Computed values

We ran rev-vdW-DF2 on W in place of one Ni atom 1.4 Å below the Al-terminated NiAl(100) surface (remark: this method missed its lab check on pure metals) and found that its impurity segregation energy, E(this site) − E(same site type 4.3 Å deep) is -0.78 eV. We ran PBEsol on rescaled r2SCAN geometries (VASP) on interstitial He at the stacking fault (4,1) on (0001) in SiC [P63mc] (4H polytype, Zhdanov numbers counted towards the Si face, charge 0) (remark: not checked against measurements) and found that its segregation energy E_fault − E_bulk for the lowest site near the fault's middle is -0.009 eV. When the Ru_Si defect 0.4 Å beneath the Sc-terminated (010) surface of ScSi (cell axes ordered c < a < b) is calculated with BEEF-vdW on rescaled rev-vdW-DF2 geometries (remark: the same calculation in rev-vdW-DF2 missed its lab check on pure metals; reference state: run without spin, though it may be magnetic), the impurity segregation energy, E(this site) − E(same site type 5.4 Å deep) is -0.20 eV. We ran PBEsol on r2SCAN geometries on Ru on Ti's site at the top of the slip by 1/3[-12-10] on (10-10) in Ti [P63/mmc] (remark: not checked against measurements; a lower structure may be missing) and found that its segregation energy at the site closest to the fault plane (negative = bound) is -0.335 eV and its E_seg at the most stable site near the fault, negative for binding is -0.549 eV. When the CoSi(100) slab with one Rh atom substituted at the Co site 0.9 Å below its Co/Si-terminated surface is calculated with rev-vdW-DF2 (remark: this method missed its lab check on pure metals), the impurity segregation energy, E(this site) − E(same site type 4.3 Å deep) is -0.42 eV. We ran r2SCAN on substitutional Mn solute on the Hf site at the (0001) deformation fault (I2) in Hf [P63/mmc] (remark: not checked against measurements) and found that its segregation energy at the site closest to the fault plane (negative = bound) is -0.103 eV and its E_seg at the most stable site near the fault, negative for binding is -0.133 eV.